At the r²SCAN+rVV10 level, Al1 Ba2 Bi1 Sb1 (space group Pmmn, #59) shows an elastic constant C11 of 47.6 GPa, an elastic constant C12 of 23.8 GPa, an elastic constant C13 of 15.3 GPa, an elastic constant C22 of 45.3 GPa, an elastic constant C23 of 22.7 GPa and an elastic constant C33 of 53.4 GPa.

At the r²SCAN+rVV10 level, C12H16CaK2N12O16 (space group C2/m) shows an elastic constant C46 of 1.7 GPa.

According to r2SCAN, LaMgGeSi (space group I41/amd) has an elastic constant C11 of 135 GPa, an elastic constant C12 of 38.4 GPa, an elastic constant C13 of 34.0 GPa, an elastic constant C33 of 170 GPa, an elastic constant C44 of 52.9 GPa and an elastic constant C66 of 60.5 GPa.

At the r2SCAN level, Cu4S2Cl5 (space group P-1) shows an elastic constant C45 of 5.3 GPa, an elastic constant C46 of 3.0 GPa and an elastic constant C56 of 3.4 GPa.

According to r2SCAN, Ge2 Ir2 Nb1 Ta1 (space group Pm, #6) has an elastic constant C46 of 0.0 GPa.

According to r2SCAN, SrMg3TiN4 (space group Cm) has an elastic constant C44 of 60.2 GPa, an elastic constant C55 of 84.0 GPa, an elastic constant C66 of 75.6 GPa, an elastic constant C15 of 3.4 GPa, an elastic constant C25 of -0.6 GPa and an elastic constant C35 of 5.0 GPa.

According to r2SCAN, ScCu2Si (space group Cmcm) has an elastic constant C11 of 212 GPa, an elastic constant C12 of 73.6 GPa, an elastic constant C13 of 116 GPa, an elastic constant C22 of 242 GPa, an elastic constant C23 of 66.7 GPa and an elastic constant C33 of 183 GPa.

According to r2SCAN, berthierite (FeSb2S4) (space group Pnma) has an elastic constant C11 of 51.2 GPa, an elastic constant C12 of 28.6 GPa, an elastic constant C13 of 16.2 GPa, an elastic constant C22 of 98.7 GPa, an elastic constant C23 of 22.8 GPa and an elastic constant C33 of 38.5 GPa.

At the r²SCAN+rVV10 level, C₈H₆Cl₄CuN₄ (space group P2₁/c, #14) shows an elastic constant C44 of 20.2 GPa, an elastic constant C55 of 4.8 GPa, an elastic constant C66 of 5.4 GPa, an elastic constant C15 of -0.2 GPa, an elastic constant C25 of -2.6 GPa and an elastic constant C35 of -0.2 GPa.

According to r2SCAN, Ag3 Au1 Mg4 (space group R-3m, #166) has an elastic constant C11 of 137 GPa, an elastic constant C12 of 52.3 GPa, an elastic constant C13 of 38.3 GPa, an elastic constant C33 of 151 GPa, an elastic constant C44 of 28.3 GPa and an elastic constant C14 of -19.1 GPa.

At the r²SCAN+U level, Ag1 As2 Mn1 O7 (space group C2, #5) shows an elastic constant C44 of 21.5 GPa, an elastic constant C55 of 65.7 GPa, an elastic constant C66 of 15.3 GPa, an elastic constant C15 of -8.0 GPa, an elastic constant C25 of 27.0 GPa and an elastic constant C35 of 13.5 GPa.

According to r2SCAN, Sc3Au2Ga4 (space group C2/m) has an elastic constant C46 of -4.2 GPa.

At the r²SCAN+rVV10 level, C2 N3 S3 (space group P2₁/c, #14) shows an elastic constant C11 of 37.8 GPa, an elastic constant C12 of 9.5 GPa, an elastic constant C13 of 11.9 GPa, an elastic constant C22 of 17.1 GPa, an elastic constant C23 of 6.9 GPa and an elastic constant C33 of 36.0 GPa.

At the r²SCAN+U level, Cr1 Ir1 O6 Sb1 (space group P4₂nm, #102) shows an elastic constant C11 of 299 GPa, an elastic constant C12 of 217 GPa, an elastic constant C13 of 166 GPa, an elastic constant C33 of 492 GPa, an elastic constant C44 of 106 GPa and an elastic constant C66 of 234 GPa.

At the r²SCAN+rVV10 level, Cs2 I6 Po1 (space group Fm-3m, #225) shows an elastic constant C11 of 20.3 GPa, an elastic constant C12 of 10.3 GPa and an elastic constant C44 of 9.3 GPa.

At the r2SCAN level, La1 Mg1 Pt1 Zn2 (space group Imm2, #44) shows an elastic constant C11 of 97.8 GPa, an elastic constant C12 of 69.6 GPa, an elastic constant C13 of 66.8 GPa, an elastic constant C22 of 95.0 GPa, an elastic constant C23 of 56.0 GPa and an elastic constant C33 of 106 GPa.

At the r²SCAN+rVV10 level, Ga7 Se10 (space group R32, #155) shows an elastic constant C11 of 52.7 GPa, an elastic constant C12 of 13.5 GPa, an elastic constant C13 of 14.5 GPa, an elastic constant C33 of 78.0 GPa, an elastic constant C44 of 21.3 GPa and an elastic constant C14 of -2.5 GPa.

At the r2SCAN level, Ga3 Sc4 Si1 (space group Pmm2, #25) shows an elastic constant C11 of 150 GPa, an elastic constant C12 of 70.8 GPa, an elastic constant C13 of 41.8 GPa, an elastic constant C22 of 137 GPa, an elastic constant C23 of 46.6 GPa and an elastic constant C33 of 195 GPa.

According to r2SCAN, Bi6 O20 P4 Sr1 (space group P-1, #2) has an elastic constant C24 of -1.6 GPa, an elastic constant C25 of 4.7 GPa, an elastic constant C26 of -4.5 GPa, an elastic constant C34 of -0.5 GPa, an elastic constant C35 of -2.9 GPa and an elastic constant C36 of 7.3 GPa.

At the r2SCAN level, Ba1 In9 Ir2 (space group P6/mmm, #191) shows an elastic constant C11 of 125 GPa, an elastic constant C12 of 67.0 GPa, an elastic constant C13 of 37.8 GPa, an elastic constant C33 of 96.3 GPa and an elastic constant C44 of 38.2 GPa.

According to r2SCAN, Sc2HfS5 (space group Cmcm) has an elastic constant C11 of 155 GPa, an elastic constant C12 of 47.4 GPa, an elastic constant C13 of 55.3 GPa, an elastic constant C22 of 81.9 GPa, an elastic constant C23 of 30.6 GPa and an elastic constant C33 of 125 GPa.

At the r2SCAN level, Mn2PtAl (space group I-4m2) shows an elastic constant C11 of 209 GPa, an elastic constant C12 of 81.2 GPa, an elastic constant C13 of 115 GPa, an elastic constant C33 of 174 GPa, an elastic constant C44 of 97.8 GPa and an elastic constant C66 of 84.9 GPa.

At the r2SCAN level, Ir1 Ni1 Te6 (space group R-3, #148) shows an elastic constant C15 of 0.6 GPa.

According to r2SCAN, C14 Laves phase TmRe₂ has an elastic constant C11 of 327 GPa, an elastic constant C12 of 183 GPa, an elastic constant C13 of 164 GPa, an elastic constant C33 of 341 GPa and an elastic constant C44 of 47.3 GPa.

According to r²SCAN+U, brownmillerite-type Sr₂Fe₂O₅ (space group Ima2, #46) has an elastic constant C44 of 51.8 GPa, an elastic constant C55 of 62.6 GPa and an elastic constant C66 of 67.6 GPa.

At the r2SCAN level, Al1 Ba1 O5 Ta1 (space group C2/c, #15) (remark: elastically unstable) shows an elastic constant C11 of 213 GPa, an elastic constant C12 of 72.0 GPa, an elastic constant C13 of 91.1 GPa, an elastic constant C22 of 289 GPa, an elastic constant C23 of 93.5 GPa and an elastic constant C33 of 250 GPa.

At the r²SCAN+rVV10 level, P2 S6 Ti1 (space group Fdd2, #43) shows an elastic constant C44 of 13.3 GPa, an elastic constant C55 of 1.0 GPa and an elastic constant C66 of 11.8 GPa.

According to r²SCAN+U, Mn1 O8 V3 (space group Cm, #8) has an elastic constant C46 of -0.8 GPa.

At the r2SCAN level, Al2 Ga2 Mg3 (space group Immm, #71) shows an elastic constant C11 of 79.2 GPa, an elastic constant C12 of 44.6 GPa, an elastic constant C13 of 35.9 GPa, an elastic constant C22 of 92.0 GPa, an elastic constant C23 of 50.3 GPa and an elastic constant C33 of 108 GPa.

According to r2SCAN, Y(SeO4)F (space group C2/m) has an elastic constant C46 of -0.8 GPa.

According to r2SCAN, B2 Pd1 Pt2 (space group Cc, #9) has an elastic constant C46 of -19.6 GPa.

According to r2SCAN, In3 La3 Pd1 Pt2 (space group P-62m, #189) has an elastic constant C11 of 123 GPa, an elastic constant C12 of 61.1 GPa, an elastic constant C13 of 78.3 GPa, an elastic constant C33 of 119 GPa and an elastic constant C44 of 44.2 GPa.